N12 predicts that Sn7Ge5Pb2 (Cm) (remark: doubtful: it includes the strain energy of another functional's geometry) has a formation energy of 0.12 eV per atom.